Q: What does a learned potential (on structures that it relaxed and DFT didn't) give for LiTiSiO4 [Pnma] (ion: Cu, by: interstitial, directions: 1)?
A: The migration barrier for interstitial Cu along the easiest path, by a learned potential is 1.91 eV.

Task: estimate the r2SCAN result for rhombohedral Co$_{4}$Fe$_{3}$Mn [No. 166].
Answer: largest atomic moment 3.37 μB, magnetisation 2.37 T, size of the spin polarisation at Fermi level 64 % and lead of parallel spins over the best other order 19 meV per magnetic atom

Task: estimate the r2SCAN result for interstitial He in Na2Zr7N10 [C2/m] (remark: in a cell of 38 atoms).
Answer: binding energy of one added He atom -0.15 eV and volume that one added He atom takes up 1.2 Å³

Task: estimate the HSE06 result for orthorhombic Li$_{6}$O$_{2}$Te [No. 55].
Answer: computed band gap 2.9 eV